Simulation summary

At the WC level, Sr2HfZrO6 (I4/m) (remark: doubtful: it includes the strain energy of another functional's geometry) shows an energy of mixing from SrZrO3 and SrHfO3 in the I4/mcm structure of -0.109 meV/atom.